First-principles data

Calculations on Y4BiSbS3 (P-6m2) with revPBE (remark: doubtful: it includes the strain energy of another functional's geometry) yield an energy of mixing from Y4Sb2S3 and Y4Bi2S3 in the P-6m2 structure of 1.166 meV/atom.